First-principles data

Fe2CoNiB4 (Pm) was studied in DFT-PBE, where its DOS within ~0.2 eV of EF equals 0.465 states/eV per atom, its spin polarization around the Fermi energy equals -57.02 % and its max. atomic spin moment ms equals 0.898 μB. Within DFT (LDA), NbO2 (P-3m1) is found to have a DOS within ~0.2 eV of EF of 0.927 states/eV per atom and a mean Fermi speed of 2.384 10⁵ m/s. Within LAK, Mn2NiAuBi2 (R3m) is found to have a DOS within ~0.2 eV of EF of 0.198 states/eV per atom, a spin polarization around the Fermi energy of 65.98 % and a max. atomic spin moment ms of 4.296 μB. NbReW2 (P4mm) was studied in DFT-PBE, where its DOS within ~0.2 eV of EF equals 0.493 states/eV per atom. Within DFT-PBE, FeNi5 (P-3m1) (at 4 GPa) is found to have a DOS within ~0.2 eV of EF of 1.354 states/eV per atom, a spin polarization around the Fermi energy of -73.72 % and a max. atomic spin moment ms of 2.515 μB. Within PW91, VW (Pm-3m) is found to have a DOS within ~0.2 eV of EF of 0.784 states/eV per atom and a mean Fermi speed of 5.835 10⁵ m/s. Within rev-vdW-DF2, O5Sb2Zn2 (P-3m1) (on the lattice of Cd2Sb2O5) (remark: doubtful) is found to have a DOS within ~0.2 eV of EF of 0.045 states/eV per atom. Ga2Ge2Te5 (Cm) was studied in DFT-PBEsol, where its DOS within ~0.2 eV of EF equals 0.307 states/eV per atom. Within DFT (r2SCAN), Al2NbRu4Ti (R-3m) (-0.5% biaxial strain in the (0001) plane) is found to have a DOS within ~0.2 eV of EF of 0.530 states/eV per atom, an energy difference ΔE with respect to the unstrained lattice of 0.849 meV per atom and a direction-averaged in-plane stress σip (positive for tension) of -2.030 GPa. Within DFT (r2SCAN), rock-salt TiC (Fm-3m) is found to have a DOS within ~0.2 eV of EF of 0.129 states/eV per atom. Within optB88-vdW, Hf2CN (Pmmn) (-0.8% biaxial strain in the (100) plane) is found to have a DOS within ~0.2 eV of EF of 0.189 states/eV per atom, an energy difference ΔE with respect to the unstrained lattice of 2.828 meV per atom and a direction-averaged in-plane stress σip (positive for tension) of -4.783 GPa. Within DFT-PBEsol, NiPt3Si4 (Pm) (-2% biaxial strain in the (001) plane) is found to have a DOS within ~0.2 eV of EF of 0.291 states/eV per atom, an energy difference ΔE with respect to the unstrained lattice of 10.83 meV per atom and a direction-averaged in-plane stress σip (positive for tension) of -6.184 GPa. Co2NbPt (P4/mmm) (+2% uniaxial strain along [110], other dimensions held) was studied in DFT-PBEsol, where its DOS within ~0.2 eV of EF equals 0.542 states/eV per atom, its mean Fermi speed equals 3.038 10⁵ m/s, its spin polarization around the Fermi energy equals -38.80 %, its max. atomic spin moment ms equals 0.469 μB, its energy difference ΔE with respect to the unstrained lattice equals 6.951 meV per atom and its uniaxial normal stress (compression negative) equals 8.826 GPa. A sheet of NbSSe was studied in DFT-PBE, where its DOS within ~0.2 eV of EF equals 0.971 states/eV per atom. Within DFT-PBEsol, PdPtSn2 (Pmn21) is found to have a DOS within ~0.2 eV of EF of 0.249 states/eV per atom. cubic perovskite NbO3Sr (Pm-3m) was studied in DFT (LDA), where its DOS within ~0.2 eV of EF equals 0.233 states/eV per atom. CuO2Sn (P4/nmm) was studied in DFT (r2SCAN), where its DOS within ~0.2 eV of EF equals 0.350 states/eV per atom. FeB-type SiTi (Pnma) (-2% uniaxial strain along [100]) was studied in DFT (LDA), where its DOS within ~0.2 eV of EF equals 0.287 states/eV per atom, its energy difference ΔE with respect to the unstrained lattice equals 3.392 meV per atom and its uniaxial normal stress (compression negative) equals -3.782 GPa. Within PW91, L12 FePd3 (remark: doubtful) is found to have a DOS within ~0.2 eV of EF of 0.729 states/eV per atom. Within DFT-PBE, Cu2GaIN2 (I-4m2) (on the lattice of Cu2AlN2I) is found to have a DOS within ~0.2 eV of EF of 0.438 states/eV per atom. Within DFT-PBE, La2NiS4 (I4/mmm) (-1% uniaxial strain along [001]) is found to have a DOS within ~0.2 eV of EF of 0.716 states/eV per atom, a spin polarization around the Fermi energy of -51.39 %, a max. atomic spin moment ms of 0.712 μB, an energy difference ΔE with respect to the unstrained lattice of 0.568 meV per atom and a uniaxial normal stress (compression negative) of -0.883 GPa. Within DFT (LDA), O6RuSr2Ti (P4/mmm) (+1.5% biaxial strain in the (001) plane) is found to have a DOS within ~0.2 eV of EF of 0.356 states/eV per atom. rock-salt PY (Fm-3m) was studied in WC, where its DOS within ~0.2 eV of EF equals 0.111 states/eV per atom. Within DFT (r2SCAN), AsCaIn (P63/mmc) (on the lattice of CaAgAs) (remark: doubtful) is found to have a DOS within ~0.2 eV of EF of 0.449 states/eV per atom.